According to PBE+D3(BJ), a bromine-on-selenium substitution (site 1 of 2) in Bi3Te2Se [P3m1] (1-in-6 replacement) (remark: doubtful) has a substitution energy of 0.0 eV.
According to r²SCAN, TiSiGe [P2/c] has an electronic DOS in a window of about ±0.4 eV centered on the Fermi energy of 0.334 states/eV per atom.
According to HSEsol, N substituting for O (site 3 of 3) in CdMg4O5 [I-4m2] (10% N) has a computed widest gap in the density of states around EF of 1.755 eV, a computed gap between the highest occupied and lowest unoccupied levels of 1.755 eV, a total spin moment per cell of 1 μB and a maximum local spin moment of 0.547 μB.
According to r2SCAN+rVV10, a neutral Se vacancy (site 1 of 3) in W2Se3Te [P3m1] (24-atom cell, from the pure elements) (remark: doubtful: it includes the strain energy of another functional's geometry) has an E_form of 3.6 eV.
According to GGA-PBE, NaLi2Bi3S6 [C2/m] has an average ε∞ of 9.072 and a zero-frequency electronic refractive index (directional average) of 3.012.
According to MACE-MPA-0 (machine-learned potential), the (11-20) surface of SbAs [R3m] (14.2 Å film) has a surface energy per unit area of 0.5 J m⁻².
According to GGA-PBE, the (110) surface of BaHg [Pm-3m] (11.6 Å film) (remark: doubtful: it includes the strain energy of another functional's geometry) has a surface energy per unit area of 0.4 J m⁻².
At the GGA-PBE level, a neutral niobium-on-tantalum antisite defect in TiTaNbC3 [P2/m] (calculated in a cell of 24 atoms) shows an electronic DOS in a window of about ±0.4 eV centered on the Fermi energy of 0.330 states/eV per atom.
At the GGA-PBE level, a neutral tin interstitial in SnSi3 [Pmma] (calculated in a cell of 32 atoms) shows an electronic DOS in a window of about ±0.4 eV centered on the Fermi energy of 0.214 states/eV per atom.
At the r²SCAN level, the (100) surface plane of tetragonal lanthanum vanadate (3.8 Å thick film) (remark: doubtful: it includes the strain energy of another functional's geometry) shows a surface energy per unit area of 0.6 J m⁻².
At the PW91 level, a neutral indium-site vacancy in InGaAlN3 [Imm2] (calculated in a cell of 30 atoms) shows a total spin moment per cell of 3 μB and a maximum local spin moment of 0.428 μB.
According to RPBE, In4Ga2Al3Sb3As6 [Cm] (remark: doubtful: it includes the strain energy of another functional's geometry) has a ΔH_mix relative to Ga2AlSbAs2 (P3m1) and In2AlSbAs2 (P3m1) of 3.194 meV per atom.